Simulation summary

Pb₂Bi₂AsPO₁₀ (P1, no. 1); r2SCAN+rVV10; average volume per atom: 15 Å³/atom
Cs2MgZnAg2S4 (C222); optB88-vdW; average volume per atom: 27 Å³/atom
TaMo₂C (P6₃/mmc, no. 194); r2SCAN+SOC; average volume per atom: 14 Å³/atom
YAgPd4Bi2 (P4/mmm); PET-MAD-S 1.6 (machine-learned potential); average volume per atom: 20 Å³/atom
Hg₂Zn₈S₂Te₅Se₃ (C2, no. 5); optPBE-vdW; average volume per atom: 27 Å³/atom
MgCdHg₂Se₄ (P4mm, no. 99); r2SCAN; average volume per atom: 23 Å³/atom
PtPd₂Au (C2/m, no. 12); EAM (force field); average volume per atom: 15 Å³/atom
Rh₂Cu₅ (C2/c, no. 15); r2SCAN+D3(BJ); average volume per atom: 12 Å³/atom
WSiO₄ (I-4m2, no. 119); CHGNet 0.3.0 (machine-learned potential); average volume per atom: 12 Å³/atom
Cd₂Ir₂AlSn₃ (Cm, no. 8); PBEsol; average volume per atom: 20 Å³/atom
Na₂Pb₂S₃ (C2/m, no. 12); GAM; average volume per atom: 31 Å³/atom
Ir₄Mg₃Si (Fmmm, no. 69); HSE12s; average volume per atom: 14 Å³/atom